Computed values

compound & case & method & remark & net Bader charge on the adsorbate [e] & vacuum level shift on adsorption [eV] & magnitude of the adsorbate's Hirshfeld spin moment [μB] \\
\hline
MoCl$_{5}$ on alpha-cristobalite SiO$_{2}$(101) bearing 4.9 surface Si-CH$_{3}$ groups per nm² & coverage 0.61 per nm², intact & r2SCAN+rVV10 & at best metastable, as a reacted form is lower in r2SCAN+rVV10 & -0.01 & 0.17 & 1.00 \\